Computed values

| Crystal | Space group | Method | Volume [Å³/atom] |
|---|---|---|---|
| HfNbMn4 | P63mc | r2SCAN meta-GGA | 15.3 |
| orthorhombic indium ruthenium oxide In₂RuO₆ | P2₁2₁2₁ | HSE06 hybrid DFT | 12.2 |